Calculated properties

crystal  system  method  remark  result
one CH4 molecule on free-standing graphene with a six-atom hole (one ring)  -  rev-vdW-DF2 on r²SCAN+rVV10 geometries  r2SCAN+rVV10 missed its lab check on the few such cases measured; the molecule can also react with the sheet  adsorption energy at the physisorption minimum (negative for binding) -0.125 eV
atomic O on the Si/Ti-terminated C54-TiSi2(131) surface  axes a < b < c, 1.4 O atoms/nm², most stable site  RPBE on rescaled rev-vdW-DF2 geometries  the same calculation in rev-vdW-DF2 missed its lab check on pure metals  oxygen chemisorption energy (gas reference: H₂O minus H₂, exothermic negative) -1.53 eV